orthorhombic (Pca2_1) Hf<sub>0.5</sub>Zr<sub>0.5</sub>O<sub>2</sub>(001) ferroelectric capacitor with Ti-terminated TiN(111) electrodes at zero bias, 8 cation planes thick, ordered alloy, rock-salt TiN strained to fit the film, abrupt single-domain model, polarization counted from cubic fluorite, polarized from bottom to top, with one added H atom in the top electrode, one per 79 Å², neutral cell
functional: r2SCAN+rVV10
remark: not checked against measurements; the film became distorted at an interface
distance from the added H to the nearest Ti after relaxation: 1.74 Å
distance from the added H to the nearest N after relaxation: 1.90 Å